compound	symmetry	system	functional	result
HfRuVN₃	#44	fixed HfTiVN₃ cell	DFT-PBEsol	mean distance to the nearest neighbour 2.062 Å; mean distance from the Ru site to its 6 nearest neighbours 2.172 Å
TiMo₃S₆Te₂	#156	fixed ZrMo₃S₆Te₂ cell	rVV10	mean distance to the nearest neighbour 2.518 Å; mean distance from the Ti site to its 6 nearest neighbours 2.476 Å
In₃AsS₃	#8	ε = +4.5% along [001], all other strain components zero	DFT-HSE06	mean distance to the nearest neighbour 2.483 Å; shortest distance from In to its first shell of neighbours 2.401 Å; longest distance from In to its first shell of neighbours 2.656 Å
HfTeSe	C2/m	+1.5% biaxial strain in the (100) plane, other dimensions held	r2SCAN+D3(BJ)	mean distance to the nearest neighbour 2.749 Å; shortest distance from Te to its first shell of neighbours 2.904 Å; longest distance from Te to its first shell of neighbours 2.904 Å
AlBN₂	#160	ε = +1.5% along [0001], all other strain components zero	DFT-r2SCAN	mean distance to the nearest neighbour 1.664 Å; shortest distance from Al to its first shell of neighbours 1.806 Å; longest distance from Al to its first shell of neighbours 1.901 Å
c-BN	-	+2.4% biaxial strain parallel to (110), zero out-of-plane strain	DFT-r2SCAN	mean distance to the nearest neighbour 1.576 Å; shortest distance from B to its first shell of neighbours 1.576 Å; longest distance from B to its first shell of neighbours 1.603 Å
SiC	#187	ε = +1% along [11-20], all other strain components zero	r2SCAN+rVV10	mean distance to the nearest neighbour 1.783 Å; shortest distance from C to its first shell of neighbours 1.783 Å; longest distance from C to its first shell of neighbours 1.788 Å
Sc₄GaAl₃N₈	#160	fixed Sc₄InAl₃N₈ cell	DFT-r2SCAN	mean distance to the nearest neighbour 2.169 Å; mean distance from the Ga site to its 6 nearest neighbours 2.174 Å
CsYZnSe₃	#63	fixed CsYCdSe₃ cell	DFT-r2SCAN	mean distance to the nearest neighbour 2.755 Å; mean distance from the Zn site to its 4 nearest neighbours 2.511 Å
L12 MnPt₃	#221	+1.6% biaxial strain parallel to (110), zero out-of-plane strain	DFT-r2SCAN	mean distance to the nearest neighbour 2.764 Å; shortest distance from Pt to its first shell of neighbours 2.764 Å; longest distance from Pt to its first shell of neighbours 2.809 Å
InGaAsSb	Pmm2	-4.5% uniaxial strain along [100], other dimensions held	DFT-r2SCAN	mean distance to the nearest neighbour 2.576 Å; shortest distance from Ga to its first shell of neighbours 2.463 Å; longest distance from Ga to its first shell of neighbours 2.621 Å
Sr₂Rh₃Zn	#166	fixed La₂Rh₃Zn cell	DFT-r2SCAN	mean distance to the nearest neighbour 2.715 Å; mean distance from the Sr site to its 16 nearest neighbours 3.236 Å